First-principles data

Q: What does r²SCAN give for Sc₁₅NbGe₃₂ [Cm, No. 8]?
A: The formation energy is -0.6 eV per atom.

Q: What does r²SCAN give for Y₃Ni₁₃B₂ [P6/mmm, No. 191]?
A: The formation energy is -0.4 eV per atom.

Q: What does HSEsol give for K₂NaInAs₂ [Ibam, No. 72]?
A: The formation energy is -0.6 eV per atom.

Q: What does r²SCAN give for Y₃Cu₂Ga₃ [Cmcm, No. 63]?
A: The formation energy is -0.6 eV per atom.

Task: estimate the r²SCAN result for Pd₅InSe [P4/mmm, No. 123].
Answer: formation energy -0.4 eV per atom

Task: estimate the r2SCAN+rVV10 result for La₃NbSb₅ [P6₃/mcm, No. 193].
Answer: formation energy -1.1 eV per atom

Task: estimate the r²SCAN result for BeCdSn₂P₄ [I4̄, No. 82].
Answer: formation energy -0.2 eV per atom

Task: estimate the r²SCAN result for BaSr₇Rh₈Te₈O₄₈ [C2, No. 5].
Answer: formation energy -1.6 eV per atom

Q: What does HSE06 give for ordered Ga₀.₅Al₀.₅N [Pna2₁, No. 33]?
A: The formation energy is -1.0 eV per atom.

Task: estimate the PBE0 result for Cs₂SnS₃ [C2/m, No. 12].
Answer: formation energy -1.1 eV per atom

Q: What does r²SCAN give for KLuSe₂ [R3̄m, No. 166]?
A: The formation energy is -2.0 eV per atom.

Task: estimate the r²SCAN result for BaSrCuSi [R3m].
Answer: formation energy -0.3 eV per atom

Task: estimate the r²SCAN result for NiPt₃Si₄ [P2₁/m, No. 11].
Answer: formation energy -0.6 eV per atom

Task: estimate the r²SCAN result for Fe₈HfSe₁₅ [P1, No. 1].
Answer: formation energy -0.3 eV per atom

Task: estimate the PBEsol result for Hf₄SnC₃ [P6₃/mmc, No. 194].
Answer: formation energy -0.9 eV per atom

Q: What does r²SCAN give for Rh₂HfGa [I4/mmm, No. 139]?
A: The formation energy is -1.0 eV per atom.

Q: What does r²SCAN give for Nb₅W₃ [R3̄m, No. 166]?
A: The formation energy is 0.0 eV per atom.

Q: What does r²SCAN give for RaSrO₂ [R3̄m, No. 166]?
A: The formation energy is -2.7 eV per atom.

Task: estimate the r2SCAN+rVV10 result for Y₅ScN₆ [C2/m, No. 12].
Answer: formation energy -2.0 eV per atom

Task: estimate the r²SCAN result for In11Sn4 [P42/mnm].
Answer: formation energy 0.1 eV per atom

Task: estimate the r²SCAN result for wurtz-kesterite Ag₂ZnSiS₄.
Answer: formation energy -0.6 eV per atom

Task: estimate the r²SCAN result for CoIr [P-6m2] (no spin).
Answer: formation energy 0.3 eV per atom

Q: What does r2SCAN+rVV10 give for Ba₂SiTe₂S₂ [P2₁/m, No. 11]?
A: The formation energy is -1.6 eV per atom.

Q: What does r²SCAN give for Zr2Ir6B [Fm-3m]?
A: The formation energy is -0.9 eV per atom.